Calculated properties

* cobalt iron boride CoFeB (No. 46), (001) biaxial strain, ε = -1.6%: DFT-PBEsol density of states within about 0.2 eV of the Fermi level 0.756 states/eV per atom, spin polarisation near the Fermi level -23.70 %, largest spin moment on one atom 1.883 μB, mean in-plane stress, positive in tension -7.596 GPa
* GaAl$_{2}$N$_{2}$As (No. 44): DFT (LDA) density of states within about 0.2 eV of the Fermi level 0.136 states/eV per atom
* Pt2Si (I4/mmm), +3.6% biaxial strain in the (110) plane, other dimensions held: vdW-DF density of states within about 0.2 eV of the Fermi level 0.289 states/eV per atom, mean Fermi velocity 9.651 10⁵ m/s, energy relative to the unstrained cell 52.19 meV/atom, mean in-plane stress, positive in tension 12.50 GPa
* Fe$_{2}$PtNi intermetallic (No. 160): DFT-PBEsol density of states within about 0.2 eV of the Fermi level 1.032 states/eV per atom, mean Fermi velocity 2.813 10⁵ m/s, largest spin moment on one atom 2.705 μB
* Nb$_{2}$CN (No. 123): SCAN density of states within about 0.2 eV of the Fermi level 0.438 states/eV per atom, mean Fermi velocity 7.929 10⁵ m/s
* lanthanum scandium titanium oxide La$_{2}$ScTiO$_{6}$ (No. 225), constrained to the La$_{2}$ScAlO$_{6}$ lattice: AM05 density of states within about 0.2 eV of the Fermi level 0.361 states/eV per atom
* Al3InP4 (Pm-3m): SCAN density of states within about 0.2 eV of the Fermi level 0.410 states/eV per atom
* BaSnO$_{2}$S (No. 123), under an applied pressure of 1.5 GPa: DFT-PBEsol (remark: doubtful) density of states within about 0.2 eV of the Fermi level 0.094 states/eV per atom
* β-cobalt aluminide: DFT (r2SCAN) density of states within about 0.2 eV of the Fermi level 0.360 states/eV per atom, mean Fermi velocity 3.276 10⁵ m/s
* NiAs-type SnCu, +1% strain applied along the [0001] axis: DFT (r2SCAN) density of states within about 0.2 eV of the Fermi level 0.304 states/eV per atom, mean Fermi velocity 11.60 10⁵ m/s, energy relative to the unstrained cell 0.936 meV/atom, uniaxial stress, positive in tension 1.488 GPa
* zirconium titanium selenide ZrTiSe$_{4}$ (No. 10): DFT (LDA) density of states within about 0.2 eV of the Fermi level 0.230 states/eV per atom
* TiNbVN3 (Imm2), +1.5% biaxial strain in the (100) plane: DFT (LDA) density of states within about 0.2 eV of the Fermi level 0.555 states/eV per atom, energy relative to the unstrained cell 8.192 meV/atom, mean in-plane stress, positive in tension 9.442 GPa